First-principles data

| formula | functional | remark | result |
|---|---|---|---|
| amorphous 51.6In2O3–38.7SnO2–9.7Ga2O3 (mol%) | r2SCAN+rVV10 | a learned potential made the glass | harmonic heat capacity at 500 K 0.433 J/g·K; harmonic heat capacity at 600 K 0.446 J/g·K |
| amorphous 86.4SnO2–13.6Ga2O3 (mol%) | r2SCAN+rVV10 | a learned potential made the glass; this method failed its lab check; its conductivities tend to be low | Allen–Feldman thermal conductivity κ_AF at T = 100 K 0.441 W/(m·K); Allen–Feldman thermal conductivity κ_AF at T = 150 K 0.596 W/(m·K); Allen–Feldman thermal conductivity κ_AF at T = 200 K 0.705 W/(m·K); Allen–Feldman thermal conductivity κ_AF at T = 250 K 0.783 W/(m·K); Allen–Feldman thermal conductivity κ_AF at T = 400 K 0.905 W/(m·K); Allen–Feldman thermal conductivity κ_AF at T = 500 K 0.943 W/(m·K) |